| Crystal | Functional | Remark | F-Si bond length in the transition state (breaking bond) [Å] | ν_imag of the transition state (magnitude, slab frozen) [cm^-1] | Q_ads^TS (Bader, net) [e] | Zero-point energy correction to the forward activation energy [eV] |
|---|---|---|---|---|---|---|
| loss of one F atom from adsorbed SiH2F2 to the Si/Ti-terminated Ti5Si3(0001) surface, leaving SiH2F* and F* | rev-vdW-DF2 | the program warned about an electronic state; the barrier may be too low, as DFT didn't follow the whole path | 2.26 | 150 | -1.23 | -0.04 |